DFT results

Task: estimate the r2SCAN result for interstitial Be in amorphous Ti42Si8N50 (starting positions at the largest voids, after relaxation, mean over sites) (remark: a learned potential made the glass).
Answer: Be magnetic moment at the saddle point of the easiest hop 0 μ_B and closest-atom distance from Be at the transition state of the lowest-barrier diffusion hop 1.61 Å

Q: What does r2SCAN give for a Be_Al center in Ta2AlC in P6_3/mmc, no. 194?
A: The local magnetic moment on Be is 0 μ_B, the Ω_rel is -3.4 Å3, the nearest Be–Ta separation is 2.81 Å and the nearest Be–Al separation is 3.02 Å.

Q: What does r2SCAN give for interstitial Be in amorphous W2C (starting positions at the largest voids, after relaxation, mean over sites) (remark: a learned potential made the glass)?
A: The magnetic moment of Be at rest (not at a saddle point) is 0 μ_B and the nearest-neighbour distance from Be at its equilibrium position is 1.84 Å.

Task: estimate the r2SCAN result for an extra Be atom in amorphous Ta4N (relaxed from the largest voids, mean over sites) (remark: a learned potential made the glass).
Answer: magnetic moment of Be at rest (not at a saddle point) 0 μ_B and nearest-neighbour distance from Be at its equilibrium position 2.15 Å

Task: estimate the r2SCAN result for an extra Be atom in amorphous Ru37Ta37N26 (relaxed from the largest voids, mean over sites) (remark: a learned potential made the glass).
Answer: Be magnetic moment at the saddle point of the easiest hop 0 μ_B and closest-atom distance from Be at the transition state of the lowest-barrier diffusion hop 1.64 Å